Calculated properties

With r2SCAN+rVV10, we obtain for a ferroelectric o-phase (Pca21) Hf0.5Zr0.5O2 (001) layer between two grounded Ti-terminated TiN (111) contacts (8 cation planes thick, ordered alloy, rock-salt TiN strained to fit the film, abrupt single-domain model, polarization counted from cubic fluorite, with 1/2 F added for each outermost cation at its top interface) (remark: not checked against measurements) an E_up − E_down per unit area of -0.14 J/m^2 and a top-electrode voltage at which both polarization states are equally stable (to first order) of 0.13 V. Calculations on a metal-ferroelectric-metal stack of (001)-oriented P4mm PbTiO3 and Pt(001) electrodes at zero bias (17 cation planes thick, ending in TiO2, fcc Pt strained to fit the film, abrupt single-domain model, with Sn in place of all the outermost cations at its top interface) with PBEsol with a finer k-mesh on r2SCAN+rVV10 geometries (remark: not checked against measurements) yield an E_up − E_down per unit area of -1.94 J/m^2. With LDA on r2SCAN+rVV10 geometries, we obtain for a shorted capacitor of tetragonal (P4mm) BaTiO3 (001) between Co-ended CoAl(001) electrodes (16 cation planes thick, ending in TiO2 below and BaO above, CsCl-type CoAl strained to fit the film, abrupt single-domain model) (remark: not checked against measurements) an E_up − E_down per unit area of 0.06 J/m^2. Calculations on an orthorhombic (Pca2_1) Hf0.5Zr0.5O2(001) ferroelectric capacitor with W(110) electrodes at zero bias (8 cation planes thick, ordered alloy, bcc W strained to fit the film, abrupt single-domain model, polarization counted from cubic fluorite, with 1/2 O removed for each outermost cation at its top interface) with PBEsol with a finer k-mesh on r2SCAN+rVV10 geometries (remark: not checked against measurements) yield an E_up − E_down per unit area of 0.18 J/m^2. Calculations on a shorted capacitor of wurtzite Al0.67Sc0.33N (0001) on Ti-ended TiN(111) and under Ru(0001) (8 cation planes thick, ordered alloy with zigzag chains of the rarer cation, rock-salt TiN and hcp Ru strained to fit the film, abrupt single-domain model) with PBEsol with a finer k-mesh on r2SCAN+rVV10 geometries (remark: not checked against measurements; the bottom electrode is strained by up to 5.6%) yield an E_up − E_down per unit area of -1.46 J/m^2. With PBEsol with a finer k-mesh on r2SCAN+rVV10 geometries, we obtain for tetragonal-phase (P4mm) PbTiO3(001) with SrO-terminated SrRuO3(001) top and bottom contacts shorted together (17 cation planes thick, ending in TiO2, cubic perovskite SrRuO3 strained to fit the film, abrupt single-domain model, with Hf in place of all the outermost cations at its top interface) (remark: not checked against measurements) an E_up − E_down per unit area of 0.39 J/m^2.